{"compound": "SiO2/4H-SiC(1-100) stack", "system": "C atom (bonded to 1 H at 1.09 Å and 3 Si at 1.88 Å; bonded to the added H; 4.0 Å into the 4H-SiC from the interface) at interstitial H (charge +1; 2.9 Å into the 4H-SiC from the interface) in a stack", "method": "HSE", "remark": "one small model of the interface", "intrinsic-atomic-orbital (IAO) charge of C (ground state) [e]": -0.92}
{"compound": "HfO2/SiO2 on strained Si0.75Ge0.25(001) lattice-matched in plane to Si", "system": "added C atom (bonded to 3 H at 1.09 Å and 1 Si at 1.86 Å; 1.3 Å into the amorphous SiO2 from the Si0.75Ge0.25/SiO2 interface at the channel's lower face) at a Si dangling bond (backed by two Ge and one O) with added CH3 (charge 0; 1.1 Å into the amorphous SiO2 from the Si0.75Ge0.25/SiO2 interface at the channel's lower face) in a stack", "method": "HSE", "remark": "one small model of the interface; the alloy is an ordered stand-in", "intrinsic-atomic-orbital (IAO) charge of C (ground state) [e]": -0.82}